Simulation summary

| Compound | Space group | System | Functional | Calculated Kane parameter Ep for the transition across the lowest direct bandgap [eV] |
|---|---|---|---|---|
| LiMg6Ga2AlTe9 | P2/c | - | r2SCAN+rVV10 | 0.55 |
| LuBO3 | P-62c | gap: HSE06, wavelength: 589, thickness: 500 | r2SCAN | 0.00 |
| GeSe2 | Ibam | - | r2SCAN+D4 | 0.01 |
| AlSbO4 (aluminium antimonate) | P-42_1m, no. 113 | - | r2SCAN | 0.00 |